Simulation summary

Within PET-OMat-S (machine-learned potential), V6CrGe (P-3) is found to have a transverse speed of sound in a polycrystal of 3.376 km/s and an elastic Debye temperature of 475.4 K.